In-substituted 3C-SiC (F-43m) at a doping level of 1.8×10²¹ atoms/cm³ (3.7% of C lattice positions), periodically doped with neutral impurities, r2SCAN cell parameters from before doping, excluding SOC by HSE06 on r2SCAN geometries (remark: not checked against measurements) => magnetic moment per impurity atom 0.42 μB, spin magnetic moment at the In site 0.09 μB, magnetic moment on the atoms neighboring In 0.08 μB
wurtzite Al0.67Sc0.33N with 4.17% Be on the cation sublattice and 4.17% O on the anion sublattice, σ = 0, Al30Sc16Be2N46O2 SQS (one configuration), lowest path found for P reversal of 48 f.u., no constraint on the path by HSE06 on r2SCAN+rVV10 geometries => computed band-gap energy (at the transition state) 4.18 eV
a-InGaZnO (In:Ga:Zn = 2:1:2), O atom (bonded to 3 In and 1 Ga; 2.88 Å from the defect) at an O vacancy holding one H (charge +1; as H on metal; the missing O was bonded to 2 In, 1 Ga and 1 Zn; nearest metals Zn at 1.9 Å, In at 2.2 Å, Ga at 2.4 Å, In at 2.6 Å and Zn at 3.1 Å) by r²SCAN (remark: not checked against measurements; a learned potential made the glass; without the cell's charged background, about 0.2 eV higher per unit of positive charge; with the core hole its sign may differ) => initial-state contribution to the O 1s binding energy shift from the average over O atoms in the defect-free film 0.37 eV, initial-state ΔBE(O 1s) vs. the same atom without the defect 0.24 eV
ligand-loss step Al(N(CH3)2)3F(ad) → Al(N(CH3)2)2F(ad) + N(CH3)2(ad) on the Al-terminated Al3Ti(110) slab by optB88-vdW//rev-vdW-DF2 (remark: the same calculation in rev-vdW-DF2 missed its lab check) => activation barrier relative to the adsorbed reactant 0.51 eV